La5In3O in I4/mcm by r²SCAN → NN La–O separation 2.39 angstrom, nearest-neighbour spacing d(In–In) 3.02 angstrom, NN La–In separation 3.38 angstrom
IrZn6 in Cmmm by r²SCAN → ⟨q_Bader⟩(Ir) -1.20 e, ⟨q_Bader⟩(Zn) 0.20 e
Ba3AuBi3 in Imm2 by r2SCAN+rVV10 → mean Ba Bader volume 31.1 Å³, mean Au Bader volume 33.8 Å³, mean Bi Bader volume 46.2 Å³
RbK2PrV2O8 in P-3m1 by r²SCAN (remark: 4f levels left out) → E above hull 23 meV per atom, mass density 3.58 g/cm³
Sc3Ir3Ge2Si in P-62m by r²SCAN → absorption cross section per unit volume of a small sphere in water from 400 to 700 nm 15 μm²/μm³, absorption cross section per unit volume of a small sphere in water from 700 to 1350 nm 4.0 μm²/μm³
Ce2Pt4BeSi3 in P-4m2 by r²SCAN → magnetic moment 0.00 μ_B/atom
Ni2VGa in P4/mmm by r²SCAN → V quadrupolar coupling constant C_Q (absolute value) 0.642 MHz, highest-frequency V NQR line 0.138 MHz, EFG tensor eigenvalue V_zz for Ga -1.65 ×10²¹ V/m², η_Q(Ga) 0.00, Ga quadrupolar coupling constant C_Q (absolute value) 6.82 MHz, highest-frequency Ga NQR line 3.41 MHz
Ti4SnC2 in R-3m by r²SCAN → ω_p 3.44 eV, root-mean-square Fermi velocity 3.75 ×10⁵ m/s, resistivity–mean free path product (ρλ) 18.0 ×10⁻¹⁶ Ω m², min. plasma freq. 1.51 eV, highest plasma frequency ω_p in any direction 4.08 eV, ρ_0λ along the best axis 12.9 ×10⁻¹⁶ Ω m²